hexagonal MoSbBr in P-6m2, hexagonal, pressurized to 3 GPa by PBE+D3(BJ) -> N(E) within ~0.2 eV of E_F 0.962 states/eV per atom